DFT results

Formula; Space group; Functional; Remark; K_0 [GPa]
La3Sb2Se; P-3m1; PBEsol; -; 63
SrIr2O6; P-31m; SevenNet-0 (machine-learned potential); -; 83
Ga3AlAsSb3; P3m1; LDA; -; 59
LaY2HfO; P4/mmm; SevenNet-0 (machine-learned potential); doubtful: it relaxed to a cell whose proportions differ from the given one's by over 8%; 63
YCuZn5; P4/mmm; PET-OMat-S (machine-learned potential); -; 69
Cs2Li4AsSb; Pmm2; PBEsol+D3(BJ)+SOC; -; 21
Ta5Mo; Cmmm; PET-OMAD-S (machine-learned potential); -; 189
NbMo3; P4_2/mmc; HSE06; -; 260